Computed values

GGA-PBEsol predicts that wurtzite Zn0.67Mg0.33O with uncompensated vacancies on 2.08% of the O sites (stress-free, one quasi-random Zn32Mg16O47 cell, uniform polarization reversal through the layered hexagonal structure) (remark: the same calculation in r2SCAN+rVV10 missed its lab check; real films switch at far lower fields) has an E_c,int from the path's maximum slope, forward direction of 13.1 MV/cm and an intrinsic coercive field from max. dE/dP along the path, backward switching of 12.9 MV/cm.

r2SCAN+rVV10 predicts that polar orthorhombic (Pca21) ZrO2 with Ce on 6.25% of the cation sites ((001) film at -3% biaxial strain, one quasi-random Zr30Ce2O64 cell, uniform polarization reversal with the polar and spacer layers swapping roles) (remark: this method missed its lab check; real films switch at far lower fields) has an E_c,int from the path's maximum slope, forward direction of 9.9 MV/cm and an intrinsic coercive field from max. dE/dP along the path, backward switching of 9.8 MV/cm.

r2SCAN+rVV10 gives polar orthorhombic (Pca21) HfO2 with Y on 6.25% of the cation sites, Ti on 3.12% of the cation sites and compensating vacancies on 1.56% of the O sites (stress-free, one quasi-random Hf29Y2TiO63 cell, uniform polarization reversal with the polar and spacer layers swapping roles) (remark: this method missed its lab check; another path to the same state is lower; real films switch at far lower fields) an E_c,int from the path's maximum slope, forward direction of 15.7 MV/cm and an intrinsic coercive field from max. dE/dP along the path, backward switching of 15.1 MV/cm.

r²SCAN gives polar orthorhombic (Pca21) HfO2 with Y on 12.5% of the cation sites and Ta on 12.5% of the cation sites (stress-free, one quasi-random Hf24Y4Ta4O64 cell, uniform polarization reversal with oxygen crossing the cation planes, through Pbcm) (remark: the same calculation in r2SCAN+rVV10 missed its lab check; real films switch at far lower fields) an E_c,int from the path's maximum slope, forward direction of 18.0 MV/cm and an intrinsic coercive field from max. dE/dP along the path, backward switching of 18.5 MV/cm.

LDA gives ZrO₂ (polar orthorhombic, No. 29) doped with Sc and Ta on 12.5% and 12.5% of the cation sites respectively (no applied stress, one quasirandom Zr₂₄Sc₄Ta₄O₆₄ supercell, single-domain homogeneous reversal by way of the T phase (P4_2/nmc)) (remark: the same calculation in r2SCAN+rVV10 missed its lab check; real films switch at far lower fields) an E_c,int from the path's maximum slope, forward direction of 12.0 MV/cm and an intrinsic coercive field from max. dE/dP along the path, backward switching of 13.8 MV/cm.

GGA-PBEsol predicts that calcium-doped Hf₀.₅Zr₀.₅O₂ in the polar Pca2_1 phase, Ca on 3.12% of cation sites with compensating V_O on 1.56% of O sites ((111) film, 0% biaxial strain, Zr₁₆Hf₁₅CaO₆₃ SQS cell, homogeneous polarization switching with polar and spacer layers interchanged) (remark: the same calculation in r2SCAN+rVV10 missed its lab check; real films switch at far lower fields) has an E_c,int from the path's maximum slope, forward direction of 10.2 MV/cm and an intrinsic coercive field from max. dE/dP along the path, backward switching of 9.9 MV/cm.

LDA predicts that Yb-substituted wurtzite AlN (33.3% cation-site substitution) (stress-free, single Al₃₂Yb₁₆N₄₈ special quasirandom structure, collective polarization reversal through the hexagonal-BN-like intermediate) (remark: the same calculation in r2SCAN+rVV10 missed its lab check; real films switch at far lower fields) has an E_c,int from the path's maximum slope, forward direction of 16.7 MV/cm and an intrinsic coercive field from max. dE/dP along the path, backward switching of 16.8 MV/cm.

LDA gives bismuth-doped Hf₀.₅Zr₀.₅O₂ in the polar Pca2_1 phase, Bi on 12.5% of cation sites with compensating V_O on 3.12% of O sites (no applied stress, one quasirandom Hf₁₄Zr₁₄Bi₄O₆₂ supercell, single-domain homogeneous reversal by way of the T phase (P4_2/nmc)) (remark: the same calculation in r2SCAN+rVV10 missed its lab check; real films switch at far lower fields) an E_c,int from the path's maximum slope, forward direction of 9.2 MV/cm and an intrinsic coercive field from max. dE/dP along the path, backward switching of 6.8 MV/cm.

LDA predicts that barium-doped HfO₂ in the polar Pca2_1 phase, Ba on 3.12% of cation sites with compensating V_O on 1.56% of O sites ((111) film, -2% biaxial strain, Hf₃₁BaO₆₃ SQS cell, homogeneous polarization switching via Pbcm with O crossing the cation planes) (remark: the same calculation in r2SCAN+rVV10 missed its lab check; real films switch at far lower fields) has an E_c,int from the path's maximum slope, forward direction of 19.2 MV/cm and an intrinsic coercive field from max. dE/dP along the path, backward switching of 23.1 MV/cm.

r2SCAN+rVV10 predicts that HfO₂ in the polar orthorhombic Pca2_1 phase ((101) film, biaxial strain ε = -2%, uniform switching, spacer layer becoming polar and polar layer becoming spacer) (remark: this method missed its lab check; real films switch at far lower fields) has an E_c,int from the path's maximum slope, forward direction of 12.2 MV/cm and an intrinsic coercive field from max. dE/dP along the path, backward switching of 12.2 MV/cm.

LDA gives ZrO₂ in the polar orthorhombic Pca2_1 phase ((111) film, biaxial strain ε = -2%, uniform switching, spacer layer becoming polar and polar layer becoming spacer) (remark: the same calculation in r2SCAN+rVV10 missed its lab check; real films switch at far lower fields) an E_c,int from the path's maximum slope, forward direction of 9.2 MV/cm and an intrinsic coercive field from max. dE/dP along the path, backward switching of 9.2 MV/cm.

r2SCAN+rVV10 gives dysprosium-doped HfO₂ in the polar Pca2_1 phase, Dy on 12.5% of cation sites with compensating V_O on 3.12% of O sites (stress-free cell, one SQS of composition Hf₂₈Dy₄O₆₂, uniform +P to -P reversal, polar ↔ spacer layers) (remark: this method missed its lab check; real films switch at far lower fields) an E_c,int from the path's maximum slope, forward direction of 9.5 MV/cm and an intrinsic coercive field from max. dE/dP along the path, backward switching of 3.5 MV/cm.

GGA-PBEsol predicts that polar orthorhombic (Pca21) ZrO2 with Sc on 6.25% of the cation sites and compensating vacancies on 1.56% of the O sites ((111) film at -1% biaxial strain, one quasi-random Zr30Sc2O63 cell, uniform polarization reversal through the tetragonal structure) (remark: the same calculation in r2SCAN+rVV10 missed its lab check; probably an upper bound; real films switch at far lower fields) has an E_c,int from the path's maximum slope, forward direction of 8.4 MV/cm and an intrinsic coercive field from max. dE/dP along the path, backward switching of 7.2 MV/cm.

GGA-PBEsol predicts that polar orthorhombic (Pca21) HfO2 with Sr on 3.12% of the cation sites and compensating vacancies on 1.56% of the O sites ((111) film at 0% biaxial strain, one quasi-random Hf31SrO63 cell, uniform polarization reversal through the tetragonal structure) (remark: the same calculation in r2SCAN+rVV10 missed its lab check; the tetragonal structure is distorted; real films switch at far lower fields) has an E_c,int from the path's maximum slope, forward direction of 17.9 MV/cm and an intrinsic coercive field from max. dE/dP along the path, backward switching of 12.1 MV/cm.

r2SCAN+rVV10 predicts that Hf₀.₅Zr₀.₅O₂ in the polar orthorhombic Pca2_1 structure with La replacing 6.25% and Si replacing 3.12% of the cations, charge-balanced by vacancies on 1.56% of the O sites (stress-free cell, one SQS of composition Zr₁₅Hf₁₄La₂SiO₆₃, uniform +P to -P reversal, polar ↔ spacer layers) (remark: this method missed its lab check; includes an atom's hop to another site; real films switch at far lower fields) has an E_c,int from the path's maximum slope, forward direction of 15.7 MV/cm and an intrinsic coercive field from max. dE/dP along the path, backward switching of 13.8 MV/cm.

r2SCAN+rVV10 predicts that the polar Pca2₁ phase of ZrO₂ with 6.25 cat.% Ti ((111) layer under equibiaxial strain of -1%, one Zr₃₀Ti₂O₆₄ special quasi-random cell, domain-wall-free polarization reversal through the tetragonal phase) (remark: this method missed its lab check; real films switch at far lower fields) has an E_c,int from the path's maximum slope, forward direction of 9.4 MV/cm and an intrinsic coercive field from max. dE/dP along the path, backward switching of 9.0 MV/cm.

GGA-PBEsol predicts that La-substituted wurtzite AlN (8.33% cation-site substitution) (ε = +2% (biaxial), (0001) film, Al₄₄La₄N₄₈ SQS supercell, collective wurtzite-to-wurtzite inversion via the layered-hexagonal geometry) (remark: the same calculation in r2SCAN+rVV10 missed its lab check; real films switch at far lower fields) has an E_c,int from the path's maximum slope, forward direction of 25.3 MV/cm and an intrinsic coercive field from max. dE/dP along the path, backward switching of 24.8 MV/cm.

GGA-PBEsol gives gadolinium-doped Hf₀.₅Zr₀.₅O₂ in the polar Pca2_1 phase, Gd on 6.25% of cation sites with compensating V_O on 1.56% of O sites ((111) film, -1% biaxial strain, Hf₁₅Zr₁₅Gd₂O₆₃ SQS cell, homogeneous polarization switching via Pbcm with O crossing the cation planes) (remark: the same calculation in r2SCAN+rVV10 missed its lab check; real films switch at far lower fields) an E_c,int from the path's maximum slope, forward direction of 16.8 MV/cm and an intrinsic coercive field from max. dE/dP along the path, backward switching of 16.0 MV/cm.

GGA-PBEsol predicts that polar orthorhombic (Pca21) HfO2 with Ca on 3.12% of the cation sites and compensating vacancies on 1.56% of the O sites ((001) film at +2% biaxial strain, one quasi-random Hf31CaO63 cell, uniform polarization reversal with oxygen crossing the cation planes, through Pbcm) (remark: the same calculation in r2SCAN+rVV10 missed its lab check; real films switch at far lower fields) has an E_c,int from the path's maximum slope, forward direction of 17.7 MV/cm and an intrinsic coercive field from max. dE/dP along the path, backward switching of 17.6 MV/cm.

r2SCAN+rVV10 predicts that polar orthorhombic (Pca21) Hf0.5Zr0.5O2 ((001) film at -2% biaxial strain, one quasi-random Hf16Zr16O64 cell, uniform polarization reversal with oxygen crossing the cation planes, through Pbcm) (remark: this method missed its lab check; real films switch at far lower fields) has an E_c,int from the path's maximum slope, forward direction of 15.8 MV/cm and an intrinsic coercive field from max. dE/dP along the path, backward switching of 15.8 MV/cm.

r²SCAN gives polar orthorhombic (Pca21) HfO2 with V on 12.5% of the cation sites and compensating vacancies on 3.12% of the cation sites (stress-free, one quasi-random Hf27V4O64 cell, uniform polarization reversal with oxygen crossing the cation planes, through Pbcm) (remark: the same calculation in r2SCAN+rVV10 missed its lab check; real films switch at far lower fields) an E_c,int from the path's maximum slope, forward direction of 20.8 MV/cm and an intrinsic coercive field from max. dE/dP along the path, backward switching of 25.8 MV/cm.

r2SCAN+rVV10 gives Nd-substituted wurtzite AlN (25% cation-site substitution) (stress-free, single Al₃₆Nd₁₂N₄₈ special quasirandom structure, collective polarization reversal through the hexagonal-BN-like intermediate) (remark: this method missed its lab check; real films switch at far lower fields) an E_c,int from the path's maximum slope, forward direction of 37.2 MV/cm and an intrinsic coercive field from max. dE/dP along the path, backward switching of 32.9 MV/cm.

r2SCAN+rVV10 gives polar orthorhombic (Pca21) HfO2 with Fe on 6.25% of the cation sites and compensating vacancies on 1.56% of the O sites (stress-free, one quasi-random Hf30Fe2O63 cell, uniform polarization reversal through the tetragonal structure) (remark: this method missed its lab check; the tetragonal structure is distorted; real films switch at far lower fields) an E_c,int from the path's maximum slope, forward direction of 16.1 MV/cm and an intrinsic coercive field from max. dE/dP along the path, backward switching of 15.3 MV/cm.

r2SCAN+rVV10 gives samarium-doped HfO₂ in the polar Pca2_1 phase, Sm on 6.25% of cation sites with compensating V_O on 1.56% of O sites (stress-free cell, one SQS of composition Hf₃₀Sm₂O₆₃, uniform +P to -P reversal, polar ↔ spacer layers) (remark: this method missed its lab check; another path to the same state is lower; real films switch at far lower fields) an E_c,int from the path's maximum slope, forward direction of 16.3 MV/cm and an intrinsic coercive field from max. dE/dP along the path, backward switching of 12.9 MV/cm.